First-principles data

pristine Cu(111), Cl atom (in Cl3Hf; bonded to Hf; one of 3 alike) of the adsorbed product of the step HfCl4 → HfCl3* + Cl*, surface concentration Γ = 1.14 nm⁻² / PBEsol ΔSCF on r2SCAN+rVV10 geometries (remark: not checked against measurements; the product may have lower forms) / Cl 2p3/2 CLS vs. Hf-bonded Cl in gas-phase HfCl4 (WF of the adsorbate-free surface added) -2.33 eV
adsorbate-free (111) surface of CoSi2 with Si/Co/Si as its top three atomic layers, Cl atom (bonded to Hf; one of 2 alike) of intact adsorbed HfCl4, surface concentration Γ = 0.91 nm⁻² / PBEsol ΔSCF on r2SCAN+rVV10 geometries (remark: not checked against measurements; at best metastable, as a reacted form is lower) / Cl 2p3/2 CLS vs. Hf-bonded Cl in gas-phase HfCl4 (WF of the adsorbate-free surface added) -2.61 eV